{"compound": "In-Ga-Zn oxide (amorphous, 2:3:1 metal atomic ratio)", "system": "O atom (bonded to 1 In, 1 Ga and 2 Zn at 1.90 to 2.15 Å), defect-free, quenched sample 2", "method": "LAK on r²SCAN geometries", "remark": "such values missed their lab check; a learned potential made the glass", "¹⁷O C_Q [MHz]": 2.77}
{"compound": "amorphous In-Zn oxide (In:Zn = 1:1)", "system": "O atom (bonded to 2 In and 2 Zn at 2.06 to 2.27 Å), defect-free, quenched sample 3", "method": "r²SCAN with semicore states", "remark": "such values missed their lab check; a learned potential made the glass", "¹⁷O C_Q [MHz]": 1.53}
{"compound": "In-Ga-Zn oxide (amorphous, 1:1:4 metal atomic ratio)", "system": "O atom (bonded to 1 In, 1 Ga and 1 Zn; 3.09 Å from the defect) at interstitial H (charge -1; as H on metal; nearest metals Zn at 1.7 Å, In at 2.0 Å, Zn at 2.4 Å, Zn at 3.1 Å and Ga at 3.3 Å)", "method": "LAK on r²SCAN geometries", "remark": "such values missed their lab check; a learned potential made the glass; usually not the lowest form at this charge", "¹⁷O C_Q [MHz]": 4.73}
{"compound": "amorphous In-Ga oxide (In:Ga = 3:1)", "system": "O atom (bonded to 2 In and 2 Ga; 2.63 Å from the defect) at interstitial H (charge -1; as H on metal; nearest metals In at 1.8 Å, In at 1.9 Å, Ga at 2.8 Å, Ga at 3.2 Å and In at 3.5 Å)", "method": "HSE06 on r²SCAN geometries", "remark": "such values missed their lab check; a learned potential made the glass; usually not the lowest form at this charge", "¹⁷O C_Q [MHz]": 3.07}
{"compound": "a-InGaZnO₄ (low density, 4.75 g/cc)", "system": "O atom (bonded to 3 In and 1 Zn; 2.59 Å from the defect) at interstitial H (charge -1; as H on metal; nearest metals In at 1.8 Å, Ga at 2.8 Å, In at 3.1 Å, In at 3.1 Å and Zn at 3.2 Å)", "method": "HSE06 on r²SCAN geometries", "remark": "such values missed their lab check; a learned potential made the glass; usually not the lowest form at this charge", "¹⁷O C_Q [MHz]": 3.89}
{"compound": "a-In-Zn-O (cation ratio In:Zn = 1:3)", "system": "O atom (bonded to 1 In and 2 Zn; 3.25 Å from the defect) at an O vacancy holding one H (charge +1; as H on metal; the missing O was bonded to 2 In and 2 Zn; nearest metals Zn at 1.8 Å, In at 2.2 Å, In at 2.4 Å, Zn at 2.6 Å and Zn at 3.0 Å)", "method": "LAK on r²SCAN geometries", "remark": "such values missed their lab check; a learned potential made the glass", "¹⁷O C_Q [MHz]": 3.21}
{"compound": "amorphous Ga₂O₃", "system": "O atom (bonded to 2 Ga at 1.80 to 1.81 Å), defect-free, quenched sample 2", "method": "r²SCAN", "remark": "such values missed their lab check; a learned potential made the glass", "¹⁷O C_Q [MHz]": -6.71, "EFG asymmetry parameter η": 0.72}
{"compound": "In-Ga-Zn oxide (amorphous, 1:3:2 metal atomic ratio)", "system": "O atom (bonded to 1 In, 1 Ga and 2 Zn; 2.96 Å from the defect) at an O vacancy holding one H (charge +1; as H on metal; the missing O was bonded to 1 Ga and 3 Zn; nearest metals Ga at 1.7 Å, Zn at 2.1 Å, Zn at 2.1 Å, Zn at 2.3 Å and Ga at 3.0 Å)", "method": "r²SCAN", "remark": "such values missed their lab check; a learned potential made the glass", "¹⁷O C_Q [MHz]": -3.02, "EFG asymmetry parameter η": 0.14}
{"compound": "a-Ga-Zn-O (cation ratio Ga:Zn = 5:1)", "system": "O atom (bonded to 4 Ga; 3.12 Å from the defect) at an O vacancy (charge 0; the missing O was bonded to 2 Ga and 1 Zn; nearest metals Ga at 1.6 Å, Ga at 1.8 Å, Zn at 2.5 Å, Ga at 3.0 Å and Ga at 3.3 Å)", "method": "r²SCAN", "remark": "such values missed their lab check; a learned potential made the glass", "¹⁷O C_Q [MHz]": 3.26, "EFG asymmetry parameter η": 0.32}
{"compound": "amorphous In-Ga-Zn oxide (In:Ga:Zn = 4:2:3)", "system": "O atom (bonded to 2 In and 2 Zn; 2.97 Å from the defect) at an O vacancy (charge 0; the missing O was bonded to 2 In, 1 Ga and 1 Zn; nearest metals In at 1.7 Å, Zn at 1.9 Å, In at 2.5 Å, Ga at 2.6 Å and Zn at 3.5 Å)", "method": "HSE06 on r²SCAN geometries", "remark": "such values missed their lab check; a learned potential made the glass; it may ionize in a larger cell", "¹⁷O C_Q [MHz]": -2.57}
{"compound": "amorphous In-Ga-Zn oxide (In:Ga:Zn = 3:1:2)", "system": "O atom (bonded to 1 In and 3 Zn; 3.16 Å from the defect) at interstitial H (charge -1; as a hydroxyl; nearest metals Zn at 2.5 Å, Ga at 2.6 Å, Zn at 2.6 Å, Zn at 2.6 Å and In at 2.7 Å)", "method": "HSE06 on r²SCAN geometries", "remark": "such values missed their lab check; a learned potential made the glass; it may ionize in a larger cell; metals trap two of the electrons, and in HSE06 such forms are almost never as stable as charge +1; includes a lasting rearrangement of the glass", "¹⁷O C_Q [MHz]": -1.58}
{"compound": "a-Ga-Zn-O (cation ratio Ga:Zn = 2:1)", "system": "O atom (bonded to 2 Ga and 1 Zn; 3.31 Å from the defect) at interstitial H (charge -1; as a hydroxyl; nearest metals Ga at 2.4 Å, Zn at 2.4 Å, Ga at 2.7 Å, Ga at 2.9 Å and Ga at 2.9 Å)", "method": "HSE06 on r²SCAN geometries", "remark": "such values missed their lab check; a learned potential made the glass; metals trap two of the electrons, and in HSE06 such forms are almost never as stable as charge +1; includes a lasting rearrangement of the glass", "¹⁷O C_Q [MHz]": 5.85}